Calculated properties

## SnHfSe4 (space group C2/m)
r²SCAN+D3(BJ) results
density of states within about 0.2 eV of the Fermi energy: 0.157 states/eV per atom

## Mo3Nb5 (space group P4/mmm), +2% biaxial strain parallel to (100), zero out-of-plane strain
DFT (LDA) results
density of states within about 0.2 eV of the Fermi energy: 0.840 states/eV per atom

## Ba2Au4ZnGaIn2 (space group C222), +2% biaxial strain in the (001) plane
DFT (LDA) results
remark: doubtful
density of states within about 0.2 eV of the Fermi energy: 0.546 states/eV per atom

## Sn2InPtBa (space group Imm2), +0.8% biaxial strain parallel to (001)
SG4 results
density of states within about 0.2 eV of the Fermi energy: 0.401 states/eV per atom
strain energy Es: 0.883 meV atom⁻¹
avg. in-plane stress (+ = tension): 0.726 GPa

## Sc3MgC (space group Pm-3m)
DFT (LDA) results
density of states within about 0.2 eV of the Fermi energy: 1.378 states/eV per atom
arithmetic mean of the Voigt and Reuss shear moduli: 56.07 GPa
Young's modulus (Voigt–Reuss–Hill average): 140.4 GPa
elastic stiffness constant C11: 159.1 GPa
elastic stiffness constant C12: 61.70 GPa
elastic stiffness constant C44: 61.59 GPa

## YTiGe (space group P4/nmm), on the lattice of YZrGe
DFT-HSE06 results
density of states within about 0.2 eV of the Fermi energy: 0.790 states/eV per atom

## SnInSb (space group P63mc), uniaxially strained by -2.4% along [0001]
DFT-HSE06 results
remark: doubtful
density of states within about 0.2 eV of the Fermi energy: 0.349 states/eV per atom

## TiPtPd2 (space group P4/mmm), on the lattice of HfPtPd2
WC results
remark: doubtful: the average over energy may be far from the value at the Fermi level itself, and can even change the other way
density of states within about 0.2 eV of the Fermi energy: 0.516 states/eV per atom
average electron speed at the Fermi level: 2.076 10⁵ m/s

## RhCaN (space group P4/mmm)
rev-vdW-DF2 results
density of states within about 0.2 eV of the Fermi energy: 0.464 states/eV per atom
average electron speed at the Fermi level: 6.266 10⁵ m/s

## ZnIrLa (space group P-6m2), uniaxially strained by +0.8% along [1-100]
SOGGA results
density of states within about 0.2 eV of the Fermi energy: 0.468 states/eV per atom
average electron speed at the Fermi level: 4.240 10⁵ m/s
strain energy Es: 0.084 meV atom⁻¹
axial stress under uniaxial loading (tensile positive): 0.076 GPa

## AlCuBaSi2 (space group I-4m2)
DFT (LDA) results
density of states within about 0.2 eV of the Fermi energy: 0.230 states/eV per atom

## Ta2NbWMo2 (space group Cmmm)
optPBE-vdW results
density of states within about 0.2 eV of the Fermi energy: 0.674 states/eV per atom

## GeSiC (space group P3m1), at 6 GPa
GFN1-xTB (tight binding) results
density of states within about 0.2 eV of the Fermi energy: 0.212 states/eV per atom

## CdTi2 (space group I4/mmm), in the unit cell of Ti2Ir
DFT-PBEsol results
density of states within about 0.2 eV of the Fermi energy: 0.971 states/eV per atom
average electron speed at the Fermi level: 2.868 10⁵ m/s

## TaCu5 (space group Cmmm)
DFT (LDA) results
density of states within about 0.2 eV of the Fermi energy: 0.611 states/eV per atom

## AlLa2Mg (space group P4/mmm)
DFT-r2SCAN results
density of states within about 0.2 eV of the Fermi energy: 0.824 states/eV per atom
average electron speed at the Fermi level: 2.602 10⁵ m/s
direction-averaged ωp: 2.756 eV
intraband plasma energy for polarisation parallel to the basal plane: 2.456 eV
c-axis unscreened plasma energy: 3.274 eV
orientation-averaged ρλ product: 22.32 10⁻¹⁶ Ω m²

## Pt (space group Fm-3m)
SCAN results
density of states within about 0.2 eV of the Fermi energy: 1.628 states/eV per atom
average electron speed at the Fermi level: 4.586 10⁵ m/s

## alpha-WP2, +3% biaxial strain parallel to (100), zero out-of-plane strain
DFT-PBEsol results
density of states within about 0.2 eV of the Fermi energy: 0.302 states/eV per atom
strain energy Es: 36.19 meV atom⁻¹
avg. in-plane stress (+ = tension): 12.47 GPa

## Sc3AlO (space group P63/mmc)
r²SCAN+rVV10 results
density of states within about 0.2 eV of the Fermi energy: 0.974 states/eV per atom

## RuSi (space group Pnma)
v2-sregTM results
density of states within about 0.2 eV of the Fermi energy: 0.674 states/eV per atom

## Ga3MgCa2 (space group R-3m)
BLYP results
density of states within about 0.2 eV of the Fermi energy: 0.506 states/eV per atom

## ZnZr2N (space group R-3m)
LDA (VWN) results
density of states within about 0.2 eV of the Fermi energy: 0.602 states/eV per atom
average electron speed at the Fermi level: 3.287 10⁵ m/s

## Mn2Ge (space group P63/mmc), -0.5% biaxial strain parallel to (0001)
DFT (LDA) results
density of states within about 0.2 eV of the Fermi energy: 1.041 states/eV per atom
spin polarization near EF: -26.72 %
highest spin moment of any atom: 2.559 μB

## black phosphorus (P), uniaxially strained by -1.5% along [100]
DFT (LDA) results
density of states within about 0.2 eV of the Fermi energy: 0.055 states/eV per atom
strain energy Es: 1.856 meV atom⁻¹
axial stress under uniaxial loading (tensile positive): -2.267 GPa

## CoRuTa4 (space group I422)
DFT-HSE06 results
density of states within about 0.2 eV of the Fermi energy: 0.600 states/eV per atom
arithmetic mean of the Voigt and Reuss shear moduli: 64.94 GPa
Young's modulus (Voigt–Reuss–Hill average): 178.7 GPa
elastic stiffness constant C11: 340.2 GPa
elastic stiffness constant C12: 240.3 GPa
elastic stiffness constant C13: 148.1 GPa

## Cu2MoWTa4 (space group Amm2)
DFT-HSE06 results
density of states within about 0.2 eV of the Fermi energy: 0.619 states/eV per atom

## PdZrGe (space group P-62m)
AM05 results
density of states within about 0.2 eV of the Fermi energy: 0.423 states/eV per atom

## YCu3Al2 (space group P6/mmm)
DFT-PBEsol results
density of states within about 0.2 eV of the Fermi energy: 0.442 states/eV per atom
arithmetic mean of the Voigt and Reuss shear moduli: 64.34 GPa
Young's modulus (Voigt–Reuss–Hill average): 162.0 GPa
elastic stiffness constant C11: 180.1 GPa
elastic stiffness constant C12: 70.44 GPa
elastic stiffness constant C13: 71.34 GPa

## RhTiSc (space group P-62m)
HSE03 results
density of states within about 0.2 eV of the Fermi energy: 0.964 states/eV per atom

## Cu5Mo (space group Cmmm), in the unit cell of MoNi5
AM05 results
density of states within about 0.2 eV of the Fermi energy: 0.940 states/eV per atom

## Nb2W3Mo4 (space group P-3m1), -1% biaxial strain in the (0001) plane
DFT-HSE06 results
density of states within about 0.2 eV of the Fermi energy: 0.306 states/eV per atom
strain energy Es: 4.297 meV atom⁻¹
avg. in-plane stress (+ = tension): -4.212 GPa

## LiYTe2 (space group P4/mmm)
vdW-DF-cx results
density of states within about 0.2 eV of the Fermi energy: 0.229 states/eV per atom
average electron speed at the Fermi level: 2.908 10⁵ m/s
arithmetic mean of the Voigt and Reuss shear moduli: 27.10 GPa
Young's modulus (Voigt–Reuss–Hill average): 69.17 GPa
elastic stiffness constant C11: 77.39 GPa
elastic stiffness constant C12: 45.18 GPa